Simulation summary

We ran DFT-HSE06 on AlCuHg2S4 [I-4, #82] and found that its ΔEf is -0.61 eV per atom.

When AgO6SbTe [P-31c, #163] is calculated with DFT-HSE06, the computed minimum direct energy gap is 1.90 eV and the computed band gap in the presence of spin-orbit coupling is 1.85 eV.

We ran r2SCAN+rVV10 on cristobalite-type BAsO4 [I-4] and found that its magnetic moment per atom is 0.00 μ_B/atom.

We ran HSE06+D3 on the V_S^0 defect in S3SbSc [P21/m, #11] and found that its M_tot(with vacancy) − M_tot(pristine) is 0.00 μB.

We ran DFT-HSE06 on CaF4S2Y2 [I4/mmm, #139] and found that its computed minimum direct energy gap is 2.70 eV.

We ran r2SCAN+U, scaled to measurement on F5MgSb [P21/c, #14] and found that its Mn²⁺ emission energy (r2SCAN+U) is 2.11 eV.

When ScCuAl [Amm2] is calculated with DFT-r2SCAN, the shear modulus is 67 GPa and the E is 167 GPa.

We ran DFT-HSE06 on AuI4In [I-4, #82] and found that its computed energy gap is 2.38 eV.

We ran a hydrogen-like model (on r2SCAN+rVV10's band mass) on the Sb_Ag defect in Ag2GeHgSe2Te2 [C2, #5] (remark: a hydrogen-like estimate) and found that its donor level below the CBM (DD-RSH-CAM) is 0.01 eV and its distance of the deepest charge transition level from the closer band edge, calculated with DD-RSH-CAM is 0.03 eV.

We ran DFT-HSE06 on BiCaLaO6Sr [Pc, #7] and found that its computed minimum direct energy gap is 4.16 eV.

We ran DFT-r2SCAN on the Li_i defect in silicon(IV) oxide [I-42d, #122] and found that its partial atomic volume of a single added Li atom is 9.3 Å³ and its change in total magnetization of the cell upon insertion of one Li atom is 0.00 μB.

When Ca5Rh [Pnma, #62] is calculated with DFT-r2SCAN (remark: with most of the surface rearranged), the elongation of the Wulff shape is 1.08, the flatness of the Wulff polyhedron is 1.053, the surface area fraction of the dominant form on the equilibrium crystal shape is 41 %, the mean specific surface energy of the Wulff polyhedron is 0.57 J/m², the E_form (5 nm NP) is -0.062 eV per atom and the sphericity Ψ of the equilibrium particle shape is 0.95.